Computed values

fluorinated m-HfO<sub>2</sub>(-111) with 18.3 F/nm², top Hf atom (originally bonded to already come out onto the surface, 6.3 Å from its site, and has 6 F) carrying 1 C2H5 (the surface has 1 F fewer), in a rebuilt form of the surface, 1.31 nm² cell | r²SCAN+rVV10 (remark: the surface has many rebuilt forms, and lower ones may exist; the surface is metastable, as it has a lower form) | QTAIM charge of the Hf atom: 2.70 e | Σq_Bader over the ligands: -0.49 e | outward shift of the Hf atom: 0.05 Å | shortest bond distance from the Hf atom to the surface: 2.18 Å | residual coordination number of the Hf atom to the surface: 3
glassy HfF<sub>4</sub>, top Hf atom (originally bonded to 6 F) carrying 1 py (py = pyridine), 1.39 nm² cell | r²SCAN+rVV10 (remark: one site of one small amorphous model) | QTAIM charge of the Hf atom: 2.87 e | Σq_Bader over the ligands: 0.16 e | outward shift of the Hf atom: 0.01 Å | shortest bond distance from the Hf atom to the surface: 2.10 Å | residual coordination number of the Hf atom to the surface: 4
chlorinated monoclinic HfO<sub>2</sub>(-111) surface at a Cl coverage of 9.2 nm⁻², top Hf atom (originally bonded to 4 O and 3 Cl) carrying 1 OiPr (the surface has 1 Cl fewer), 1.31 nm² cell | r²SCAN+rVV10 (remark: a state may be metastable; includes the strain of a crowded layer) | QTAIM charge of the Hf atom: 2.54 e | Σq_Bader over the ligands: -0.50 e | outward shift of the Hf atom: 2.54 Å | shortest bond distance from the Hf atom to the surface: 2.09 Å | residual coordination number of the Hf atom to the surface: 4
anatase TiO2 (I41/amd), Hf on Ti's site | DFT (r2SCAN) (remark: this charge state isn't settled) | Q<sub>Bader</sub>(Hf), q = +2: 2.72 e